WC run on Ge2HfSi in P-4m2, No. 115 finished: density of states within about 0.2 eV of the Fermi energy = 0.470 states/eV per atom, average v_F = 3.184 10⁵ m/s
PBEsol run on CoNi3Si4 in Pm, +2% uniaxial strain along [010] finished: density of states within about 0.2 eV of the Fermi energy = 0.282 states/eV per atom
PBEsol run on PtGe4 in P4/nbm (remark: doubtful) finished: density of states within about 0.2 eV of the Fermi energy = 0.395 states/eV per atom
SCAN run on CNb2Si in R-3m, No. 166 finished: density of states within about 0.2 eV of the Fermi energy = 0.649 states/eV per atom, average v_F = 5.153 10⁵ m/s
LDA (VWN) run on SnTe2Zn in P4mm, No. 99 finished: density of states within about 0.2 eV of the Fermi energy = 0.411 states/eV per atom, average v_F = 5.957 10⁵ m/s
LDA run on rock-salt GaP finished: density of states within about 0.2 eV of the Fermi energy = 0.552 states/eV per atom, average v_F = 8.227 10⁵ m/s
LDA run on Co3Cu3Pt2 in P4mm, No. 99 finished: density of states within about 0.2 eV of the Fermi energy = 0.907 states/eV per atom, spin polarization around the Fermi energy = -52.32 %, maximum atom-resolved spin moment = 1.630 Bohr magnetons
PBE+D4 run on AlBSb2 in R3m, No. 160 (remark: doubtful) finished: density of states within about 0.2 eV of the Fermi energy = 0.047 states/eV per atom